r²SCAN gives Y4O4S3 (Amm2, No. 38) (remark: signs depend on the cell's orientation) a piezoelectric strain coefficient (d15) of 12.9 pC/N, a piezoelectric strain coefficient (d24) of -6.4 pC/N, a piezoelectric strain coefficient (d31) of 0.1 pC/N, a piezoelectric strain coefficient (d32) of -0.4 pC/N and a piezoelectric strain coefficient (d33) of 0.0 pC/N.